Task: estimate the DFT-r2SCAN result for a complex of N replacing O and Ge replacing Zr in baddeleyite (ZrO2) (charge +3, on the O site with 3 Zr at 2.05 to 2.16 Å, atom: Zr with 6 O at 2.03 to 2.25 Å and 1 N at 2.50 Å, 2.3 Å from the defect).
Answer: ground-state Bader charge of Zr 2.63 e and Bader charge difference Δq of Zr (defective minus pristine crystal) -0.04 e